DFT results

r2SCAN meta-GGA gives intermetallic CaAuCd (#62) a V/N of 23 Å^3/atom.
r2SCAN meta-GGA gives intermetallic Sr3CuZn2 (#62) an enthalpy of formation of -0.1 eV/atom.